Crystal	Space group	Case	Method	Remark	Ionization potential [eV]
monoclinic Pb6 S5 Te1(110)	P2/m	3.7 Å thick film	LDA	-	4.43
orthorhombic Ba1 S3 Sn1(001)	Pnma	14.5 Å thick film	MS0	-	5.00
orthorhombic Co1 Cr1 O4(110)	Cmcm	8.9 Å thick film	HSE12s	doubtful: this k-mesh is coarse for a metal	6.77
InGa3PAs3	P1	(010) surface, 6.0 Å film	HSE06	-	5.47
tetragonal Be1 Cd1 Se2(110)	I-42d	8.0 Å thick film	HLE16	-	7.34
rhombohedral ordered CdS0.6Te0.4(11-20)	R3m	8.6 Å thick film	optPBE-vdW	-	5.71
orthorhombic Ba2 O3 Pd1(001)	Immm	6.6 Å thick film	r2SCAN	-	2.40
Sn3Se4	C2/m	(001) surface, 12.4 Å film	HSE06	-	5.16